Calculations on the Pt-Ni-Pd compound Pt10NiPd (P2/m) with DFT-PBEsol yield a density of 19.73 g/cm³ and a mean distance to the nearest neighbour of 2.671 Å.